Simulation summary

- the reaction Si2H6* + Cl* → SiH3SiH2* + HCl* on Si-terminated MnP-type RhSi(011) (axes b < a < c) precovered with 8.8 Cl per nm², 1.58 nm² cell: harmonic transition-state theory on r2SCAN+rVV10//rev-vdW-DF2 (remark: the same calculation in rev-vdW-DF2 missed its lab check on clean surfaces' barriers; an adsorbed state may be short-lived; DFT didn't follow the whole path) log10 of the backward rate constant in site⁻¹ s⁻¹ at 300 °C and unit coverages 3.6
- initially bare ZrN(100), after replacing 4.8 N per nm² by O, removal of one surface atom as NO(g), 0.84 nm² cell: RPBE//r2SCAN+rVV10 (remark: not checked against measurements; an upper bound) energy required for removal at the least strongly held site found, any ligands being taken from the surface 9.26 eV
- Ge(100)-(2×1), with one OH and one H on each dimer, and every OH on the same side of the row, reaction O-H* + AlMe3 → O-AlMe2* + CH4 (first ligand exchange), 1.28 nm² cell: RPBE//r2SCAN+rVV10 (remark: r2SCAN+rVV10 missed its lab check on barriers) barrier height referenced to the adsorbed state 0.53 eV, relative energy of the transition state (zero = separated reactants) 0.24 eV, ΔE‡_rev (adsorbed products) 1.69 eV
- the aqueous cleavage of the Ge-O bond of Ge(GeH3)(OH)2-OGeH3 (a cluster model of germanium's native oxide) by HF with H3O⁺, 3 further explicit waters, etchant at 1 mol/L, its parts already together, associative path: ωB97M-V/SMD//B3LYP-D4 (remark: this method missed its lab check) electronic energy change from the isolated reactants to the product complex -76.9 kJ/mol
- the aqueous reaction H2O + Si(OH)3(Si(SiH3)3) → Si(OH)4 + SiH(SiH3)3, undissociated molecules at 1 mol/L in pure water, no explicit solvent: ωB97M-V/SMD//B3LYP-D4 (remark: checked against only a few measurements) ΔG_rxn at 25 °C -113.2 kJ/mol, electronic reaction energy -92.7 kJ/mol
- rhombohedral Bi2Te3 (space group R-3m), Pb on Bi's site: DD-RSH-CAM (remark: this method missed its lab check) highest stable defect charge state 0.00 e, q_min (lowest stable charge state) -1 e
- the aqueous cleavage of the Si-N bond of Si(OSiH3)(NH2)2-NHSiH3 (a cluster model of silicon oxynitride) by HO2⁻ (keeping its O-O bond), 3 further explicit waters, etchant at 1 mol/L, associative path: ωB97M-V/SMD//B3LYP-D4 (remark: this method missed its lab check) ΔE_elec of the reactant complex vs. separated reactants -44.9 kJ/mol, electronic energy of the first saddle point (Si–O bond formation) measured from the separated reactants -31.8 kJ/mol, ΔE_elec of the first intermediate (adduct) vs. separated reactants -64.0 kJ/mol, Eel(TS2, H transfer) − Eel(separated reactants) -29.4 kJ/mol, electronic energy of the second intermediate (adduct) relative to the isolated reactants -38.0 kJ/mol, electronic energy change from the separated reactants to transition state 3 (Si-N bond dissociation) -30.3 kJ/mol
- magnesium zinc selenide MgZn3Se4 (space group #215), La atom occupying a Mg lattice site (La_Mg), an ordered alloy, with the pure elements as reservoirs: hybrid DFT (HSE06) (remark: a hybrid suits this metal reservoir poorly; not checked against measurements) formation energy ΔEf with the Fermi level at the center of the bandgap -0.70 eV, lowest-formation-energy charge state at midgap 1 e, formation energy at the VBM for charge state +1 -2.02 eV